Calculated properties

compound  symmetry  functional  plasma energy ħω_p [eV]  root-mean-square Fermi velocity [×10⁵ m/s]  product of electrical resistivity ρ and carrier mean free path λ [×10⁻¹⁶ Ω m²]  lowest free-carrier plasma energy [eV]  ωp,max [eV]  product of bulk resistivity and mean free path (ρ0λ) along the optimal axis [×10⁻¹⁶ Ω m²]
Sc2Pd9Sn  P4/mmm  r2SCAN meta-GGA  3.47  3.78  18.2  2.80  3.76  16.9